Computed values

MS-B86bl run on TaNiSi (#166) (remark: doubtful: it includes the strain energy of another functional's geometry) finished: ΔH_f = -0.15 eV/atom
optPBE-vdW run on Sr4SnO6 (R-3c) finished: ΔH_f = -2.74 eV/atom
SevenNet-0 (machine-learned potential) run on RbKC₂O₂ (#63) finished: ΔH_f = -0.97 eV/atom
DFT-PBEsol run on Li4La3SbO8 (I4mm) finished: ΔH_f = -2.47 eV/atom
PET-OMAD-S (machine-learned potential) run on Hf₄Zr₃Ti₃Cu₂ (#166) finished: ΔH_f = 0.08 eV/atom
hybrid DFT (HSE06) run on La₃Ga₆Si₅Ge (#146) finished: ΔH_f = -0.42 eV/atom
DFT (LDA) run on TaNbMo₂Co₁₀Al₂ (#44) (remark: doubtful: it includes the strain energy of another functional's geometry) finished: ΔH_f = -0.24 eV/atom
DFT-PBEsol run on InGa₃N₂As₂ (#156) finished: ΔH_f = 0.00 eV/atom
hybrid DFT (HSE06) run on Zr4GaB (P4/mcc) (remark: doubtful: it includes the strain energy of another functional's geometry) finished: ΔH_f = -0.41 eV/atom
DFT-PBEsol run on CaZn2GaAl (I-4m2) finished: ΔH_f = -0.33 eV/atom
OFR2 run on AuAg (#164) (remark: doubtful: it includes the strain energy of another functional's geometry) finished: ΔH_f = -0.03 eV/atom [experimental value: Ag0.5Au0.5 (alloy, Fm-3m): formation enthalpy -0.95 kcal/mol, or -0.0412 eV/atom (solid solution)]
DFT-PBEsol run on YLu7C3N (Cm) finished: ΔH_f = -0.60 eV/atom
r²SCAN+SOC run on Pd₂Au₂Bi (#127) (remark: doubtful: it includes the strain energy of another functional's geometry) finished: ΔH_f = -0.04 eV/atom
DFT-PBEsol run on Ir₂Si (#225) finished: ΔH_f = -0.46 eV/atom
hybrid DFT (HSE06) run on WRu₃Si₂ (#123) (remark: doubtful: it includes the strain energy of another functional's geometry) finished: ΔH_f = -0.60 eV/atom
hybrid DFT (HSE06) run on In2AlSb3 (Cmc21) (remark: doubtful: it includes the strain energy of another functional's geometry) finished: ΔH_f = 0.01 eV/atom
DFT (LDA) run on LaScNi₂Sn₂ (#164) (remark: doubtful: it includes the strain energy of another functional's geometry) finished: ΔH_f = -0.70 eV/atom
SevenNet-l3i5 (machine-learned potential) run on ordered Hg₀.₄Zn₀.₆Te (#8) finished: ΔH_f = -0.35 eV/atom
SevenNet-l3i5 (machine-learned potential) run on MgBeCdSe₃ (#9) finished: ΔH_f = -0.88 eV/atom
r²SCAN+D3(BJ)-ATM+SOC run on Sr₂TeH₂ (#139) (remark: doubtful: it includes the strain energy of another functional's geometry) finished: ΔH_f = -1.23 eV/atom
hybrid DFT (HSE06) run on Nb3V3IrAu (R3) finished: ΔH_f = -0.28 eV/atom
PBEsol+SOC run on BaCuGe₃ (#107) (remark: doubtful: it includes the strain energy of another functional's geometry) finished: ΔH_f = -0.41 eV/atom
PET-OMat-S (machine-learned potential) run on CaPd3Au2 (R-3m) finished: ΔH_f = -0.39 eV/atom
hybrid DFT (HSE06) run on CaAu₄Cd₂ (#139) (remark: doubtful: it includes the strain energy of another functional's geometry) finished: ΔH_f = -0.45 eV/atom
DFT-PBEsol run on Ga₂InB₃AsSb₅ (#25) finished: ΔH_f = 0.30 eV/atom
GAM run on Au₈In (#12) (remark: doubtful: it includes the strain energy of another functional's geometry) finished: ΔH_f = 0.01 eV/atom
hybrid DFT (HSE06) run on Sc5CuSe6S2 (R3m) finished: ΔH_f = -1.79 eV/atom
optB86b-vdW run on Zr₃CoBi (#11) (remark: doubtful: it includes the strain energy of another functional's geometry) finished: ΔH_f = -0.37 eV/atom
hybrid DFT (HSE06) run on Hf₃Zr₄Sc₅Co₂Bi₄ (#38) finished: ΔH_f = -0.36 eV/atom
hybrid DFT (HSE06) run on Mg₄Pb₄Te₃SSe₄ (#1) finished: ΔH_f = -0.84 eV/atom
DFT-PBEsol run on LaY₃LuP₅ (#8) finished: ΔH_f = -1.62 eV/atom
hybrid DFT (HSE06) run on Ga4Al3N7 (Cm) finished: ΔH_f = -0.95 eV/atom